Computed values

Mo2S2SeTe, sheet / HSEsol (remark: doubtful) / ionisation energy: 6.14 eV
In3GaTe4, 2D sheet, +1.5% uniaxial strain along a shortest lattice vector, other dimensions held / DFT-r2SCAN / ionisation energy: 5.60 eV
WMoO6, 2D sheet, +0.8% biaxial strain in its plane / DFT-HSE06 (remark: doubtful) / ionisation energy: 9.32 eV
InSiTe3, 2D sheet, +3% biaxial strain in its plane / HSEsol / ionisation energy: 5.92 eV
InGaSSe, 2D sheet / DFT (LDA) / ionisation energy: 5.67 eV
BiSbSeTe2, 2D sheet / PBEsol+D3(BJ) (remark: doubtful) / ionisation energy: 5.43 eV
GeBiSbTe4, sheet, +3.6% biaxial strain in its plane / HLE17 (remark: doubtful) / ionisation energy: 6.65 eV
SnGeS3, 2D sheet, +3% biaxial strain in its plane / DFT-r2SCAN / ionisation energy: 6.10 eV